We ran r²SCAN on TcYb<sub>2</sub>H<sub>6</sub> in No. 225 and found that its electrons per atom (filled shells, H 1s) is 1.1 and its band centre from the Fermi level (filled shells, H 1s) is -4.59 eV.
When LaCaON in No. 51 is calculated with r2SCAN + spin-orbit coupling, the valence spin splitting is 0.00 meV, the valence spin splitting coefficient α is 0.00 eV Å, the conduction spin splitting is 0.00 meV and the conduction spin splitting coefficient α is 0.00 eV Å.
We ran r2SCAN+rVV10 on HgGdRbTe<sub>3</sub> in No. 63 and found that its hole mass (along a) is 0.20 m_e, its hole mass (along c) is 1.3 m_e and its hole mass (along b) is 1.9 m_e.
When AlY<sub>6</sub>Si<sub>2</sub> in No. 71 is calculated with r²SCAN (remark: metallic, and in good metals electrons carry most of the heat), the bulk over shear modulus is 1.56, the longitudinal sound speed is 5.13 km/s, the transverse sound speed is 3.01 km/s, the mean sound speed is 3.34 km/s, the Debye temperature is 335 K and the minimum lattice thermal conductivity is 0.71 W/(m K).
We ran r²SCAN on Sc<sub>4</sub>CSe in No. 15 and found that its mean Bader charge (Sc) is 1.08 e, its mean Bader charge (C) is -2.66 e and its mean Bader charge (Se) is -1.68 e.
We ran r²SCAN on Sn<sub>4</sub>Ga<sub>3</sub>AuBa<sub>2</sub> in No. 115 and found that its states at the Fermi level per eV per atom of its element (Ba 5d) is 0.22, its states at the Fermi level per eV per atom of its element (Au 5d) is 0.069, its states at the Fermi level per eV per atom of its element (Ga 4s) is 0.078, its states at the Fermi level per eV per atom of its element (Ga 4p) is 0.19, its states at the Fermi level per eV per atom of its element (Sn 5s) is 0.049 and its states at the Fermi level per eV per atom of its element (Sn 5p) is 0.32.
We ran r²SCAN on Sn<sub>2</sub>Au in No. 58 and found that its reflectance (450 nm) is 71 %, its reflectance (550 nm) is 70 %, its reflectance (633 nm) is 69 % and its reflectance (650 nm) is 70 %.
We ran r2SCAN+rVV10 on La3PS2 in P-3m1 and found that its permittivity at 633 nm (ε1) is 1.8 and its permittivity at 633 nm (ε2) is 1.4.
We ran r²SCAN on AuCuMgSc in No. 216 and found that its bulk modulus is 98 GPa.
When Ti4V2O9 in Cc is calculated with r2SCAN+U, the shear modulus is 80.0 GPa, the Young's modulus is 211 GPa, the Poisson ratio is 0.32, the density is 4.58 g/cm³, the hydrostatic bulk modulus is 197 GPa and the universal anisotropy index is 0.12.
We ran r²SCAN on Cu<sub>5</sub>PtNi<sub>2</sub> in No. 139 and found that its site moments (Ni) is 0.28 μB.
We ran r2SCAN+rVV10 shifted to the HSE06 gap on BNH<sub>2</sub>Br<sub>2</sub> in No. 36 and found that its refractive index at long wavelengths is 1.75, its electronic permittivity is 3.06, its refractive index at 589 nm is 1.77, its birefringence at long wavelengths is 0.132, its birefringence at 589 nm is 0.141 and its Abbe number is 45.